Calculated properties

Formula & System & Theory & Remark & Result \\
\hline
bare Ru(0001) & loss peak (mostly the B-F stretch of F bonded to B) in the infrared difference spectrum (after less before, reacting groups only, field normal to the surface, 20 cm-1 line width) of the step F* + BF2* → BF3 (earlier: BF3 dissociates at its bond to F), 1.0 nm² cell & r2SCAN+rVV10 & not checked against measurements; the product may have lower forms & decrease in IR intensity per cell (single-line equivalent, matched by peak height) 110 km/mol \\
a 5-layer stack of BN in Ab Bc Ca Ab Ba stacking & sites lettered from the bottom, anions in capitals & r2SCAN+rVV10 & - & interlayer distance between the facing atomic planes of layers 1 and 2 from the bottom 3.277 Å; interlayer distance between the facing atomic planes of layers 2 and 3 from the bottom 3.264 Å; interlayer distance between the facing atomic planes of layers 3 and 4 from the bottom 3.265 Å; interlayer distance between the facing atomic planes of layers 4 and 5 from the bottom 3.289 Å \\